β-silicon nitride (P63/m, #176), Si-site C complexed with a vacant Si site, charge 0, spin 1, about C1 symmetry, nucleus: N with 1 N at 1.37 Å and 2 Si at 1.84 to 1.85 Å, 3.71 Å from the atom with the most spin; PBEsol on HSE06 geometries (remark: the ground state is unsure); isotropic ¹⁴N hyperfine coupling a: 10.6 MHz; axial ¹⁴N hyperfine coupling b (A∥ = a + 2b): 10.1 MHz; quadrupole coupling eQVzz/h of ¹⁴N: 3.69 MHz; net spin on the atom (in its Voronoi cell): 0.383 electrons
titanium disilicide (Fddd, #70), Si-on-Ti antisite defect, a < b < c; r2SCAN + dilute-defect thermodynamics with r2SCAN vibrations (remark: not checked against measurements); log10 of the equilibrium concentration per lattice site at 400 °C (stoichiometric crystal): -20.6; log10 of the equilibrium concentration per lattice site at 400 °C (0.2 at.% excess Si): -2.7; log10 of the equilibrium concentration per lattice site at 400 °C (0.2 at.% excess Ti): -34.3
initially bare rutile TiO2(110), after adsorbing 1.7 HCl per nm², removal of one surface atom as H2O(g), 1.15 nm² cell; rev-vdW-DF2//r2SCAN+rVV10 (remark: not checked against measurements; an upper bound; sensitive to the slab's thickness); removal energy (at the easiest site found, with any ligands taken from the surface): 2.70 eV
Nb + Cd system (two neutral atoms in free space), lowest potential curve found, separated-atom asymptote set to zero; scalar-relativistic PBE0 (remark: not checked against measurements); interaction energy (1.3 Å apart): 62.20 eV; interaction energy (1.4 Å apart): 42.09 eV; interaction energy (1.5 Å apart): 28.63 eV; interaction energy (1.6 Å apart): 19.54 eV; interaction energy (1.8 Å apart): 9.040 eV; interaction energy (2 Å apart): 3.955 eV
amorphous Ga-Zn-O with Ga:Zn = 5:1, O atom (bonded to 3 Ga; 2.90 Å from the defect) at an O vacancy holding one H (charge -1; as H on metal; the missing O was bonded to 2 Ga and 2 Zn; nearest metals Ga at 1.4 Å, Ga at 1.7 Å, Ga at 2.1 Å, Ga at 3.0 Å and Ga at 3.6 Å); r2SCAN meta-GGA (remark: not checked against measurements; a learned potential made the glass; metals trap two of the electrons, and in HSE06 such forms are almost never as stable as charge +1; without the cell's charged background, about 0.2 eV higher per unit of positive charge; with the core hole its sign may differ); initial-state O 1s binding-energy shift (relative to its element's mean in the defect-free film): 0.19 eV; initial-state O 1s binding-energy shift (relative to the same atom without the defect): 0.19 eV
CF3* on Mo(110); rev-vdW-DF2; shortest bond from adsorbate F to surface Mo: 2.39 Å; shortest bond from adsorbate C to surface Mo: 2.23 Å; longest F-C bond length within the adsorbate: 1.45 Å
the product complex of the gas-phase reaction Hf(CH3)2Cp2 + Si(NH2)4 → Hf(NHSi(NH2)3)(CH3)2Cp + CpH, singlet; second reactant: a molecular model of an amino group; surface modeled: silicon nitride; r2SCAN-D4//ωB97X-D3(BJ) (remark: not checked against measurements); enthalpy at 298 K relative to the separated reactants: 18.5 kJ/mol
zinc-blende gallium phosphide, P-site N complexed with interstitial H, ground-state structure at each charge state q; HSE06 hybrid DFT (remark: not checked against measurements); lowest principal value of the elastic dipole (positive if it expands the crystal) (charge -1, Fermi level at the valence band top): -11.6 eV; middle principal value of the elastic dipole (positive if it expands the crystal) (charge -1, Fermi level at the valence band top): -10.3 eV; highest principal value of the elastic dipole (positive if it expands the crystal) (charge -1, Fermi level at the valence band top): -9.8 eV
CoCl2(10-14) plus one CoCl2 unit, reaction Co* + Cl* + CH4(g) → Co(CH3)* + HCl(g) at the added Co atom (originally bonded to 4 Cl), simulation cell with a 1.49 nm² cross-section parallel to the surface; RPBE//r2SCAN+rVV10 (remark: not checked against measurements; another spin state is close in energy; its electronic state is in doubt); reaction energy of the ligand's uptake: 1.69 eV
Cd + Lu system (two neutral atoms in free space), lowest-energy electronic solution found, head-on encounter, energy as ECM; scalar-relativistic ωB97M-V (remark: not checked against measurements); distance of closest approach (at 1000 eV): 0.724 Å; distance of closest approach (at 3000 eV): 0.533 Å
reaction RuO2F(g) → RuO2(g) + F(g); ωB97M-V//ωB97X-D3(BJ) (remark: not checked against measurements); bond dissociation energy at 0 K: 3.86 eV
single K adatom on a free-standing pristine 1T-HfSe2 monolayer; HSE06+rVV10 on r2SCAN+rVV10 geometries (remark: not checked against measurements; may not be converged); barrier to pass through the sheet from where it lands: 6.40 eV
one Cl atom on free-standing monolayer h-BN with a single B vacancy; HSE06-D3(BJ) on r2SCAN+rVV10 geometries (remark: r2SCAN+rVV10 missed the one such barrier measured; partly strain, at r2SCAN+rVV10's lattice constant); barrier to pass through the sheet from where it lands: 2.34 eV; energy relative to the free atom (at the transition state for passing through): -0.17 eV; energy relative to ½ Cl2 (at the transition state for passing through): 1.14 eV; energy relative to an adatom on the pristine sheet (at the transition state for passing through): 0.33 eV
(111) face of TiN with a full O adlayer, one-third H-capped, occupying the positions of the missing next N layer, F atom (bonded to Ti of the surface; one of 2 alike) of reacted F2 (split into 2 × F (on Ti)), adsorbed at a surface density of 1.08 × 10¹⁴ per cm²; RPBE ΔSCF on r2SCAN+rVV10 geometries (remark: not checked against measurements; an idealized termination; other products may be lower); core-level F 1s binding-energy shift (relative to F bonded to F in gaseous F2, after adding the adsorbate-free surface's work function): -8.66 eV
w-aluminum nitride, N-site Ge, charge +2, spin 3/2, about C3v symmetry, nucleus: N with 4 Al at 1.86 to 1.90 Å, 2.96 Å from the atom with the most spin, mean of 3 alike; PBEsol on HSE06 geometries; isotropic ¹⁴N hyperfine coupling a: 4.92 MHz; axial ¹⁴N hyperfine coupling b (A∥ = a + 2b): 1.76 MHz; quadrupole coupling eQVzz/h of ¹⁴N: -0.26 MHz; net spin on the atom (in its Voronoi cell): 0.106 electrons
cell of 16 MgO formula units in the NaCl structure with 1 Be substituting for Mg, (111) film at -1% biaxial strain, space group Cm, pseudocubic axes a ≤ b ≤ c, single domain at 0 K and fixed strain; r2SCAN+rVV10 with PBEsol's Born charges and ε∞ (remark: this method missed its lab check; r2SCAN+rVV10 misses the rise in permittivity seen in real (Be,Mg)O films); lowest principal static permittivity: 9.22; middle principal static permittivity: 9.40; highest principal static permittivity: 10.1